Formula, Symmetry, Method, "Electrons per atom (filled shells, K 3p)", "Band centre from the valence band top (filled shells, K 3p) [eV]", "Electrons per atom (filled shells, Th 6d)", "Electrons per atom (filled shells, Th 5f)", "Band centre from the valence band top (filled shells, Th 5f) [eV]", "Electrons per atom (filled shells, Cl 3p)"
K2ThCl6, "P2_1/c, No. 14", r²SCAN+rVV10, 6.0, -10.94, 2.1, 0.6, -0.57, 5.5